Q: What does PBEsol ΔSCF on r²SCAN+rVV10 geometries give for a C atom (bonded to H, O and C) of intact adsorbed MeCHO on dried amorphous SiO2, with strained, exposed Si and 1.4 free OH per nm² (coverage 0.69 per nm²) (remark: not checked against measurements; one small patch, and a learned potential made the glass; the surface is metastable, as it has a lower form; at best metastable, as a reacted form is lower; less sure, as electrons probably drifted into a level that the hole pulls down)?
A: The core-level C 1s binding-energy shift (relative to C bonded to H, O and C in gaseous MeCHO) is 0.30 eV.

Task: estimate the PBEsol ΔSCF on r²SCAN+rVV10 geometries result for a C atom (bonded to 2 O and C) of intact adsorbed acetic acid on (-111)-oriented monoclinic HfO2 after surface hydroxylation (2.3 × 10¹⁴ terminal and 2.3 × 10¹⁴ bridging OH groups/cm²) (adsorption density 0.76 nm⁻²) (remark: not checked against measurements; at best metastable, as a reacted form is lower; less sure, as electrons probably drifted into a level that the hole pulls down).
Answer: C 1s core-electron binding energy shift (ΔCEBE) relative to C bound to 2 O and C in an isolated AcOH molecule -1.03 eV

Q: What does PBEsol ΔSCF on r²SCAN+rVV10 geometries give for a C atom (in C6H5S; bonded to H and 2 C) of reacted PhSH (split into C6H5S (on Ru) and H (on Ru)) on bare Ru(0001) (coverage 0.99 per nm²) (remark: not checked against measurements; other products may be lower)?
A: The core-level C 1s binding-energy shift (relative to C bonded to H and 2 C in gaseous PhSH, 1.39 and 1.40 Å from its heavy neighbours, after adding the adsorbate-free surface's work function) is -0.58 eV.

Q: What does PBEsol ΔSCF on r²SCAN+rVV10 geometries give for a C atom (bonded to 3 H and C; one of 2 alike) of intact adsorbed 3-hexyne on Mo(110) with half a monolayer of O adsorbed at three-fold hollows in a (2×1) pattern (adsorption density 0.89 nm⁻²) (remark: not checked against measurements; a bond of the surface opens)?
A: The core-level C 1s binding-energy shift (relative to C bonded to 3 H and C in gaseous hexyne, after adding the adsorbate-free surface's work function) is -1.06 eV.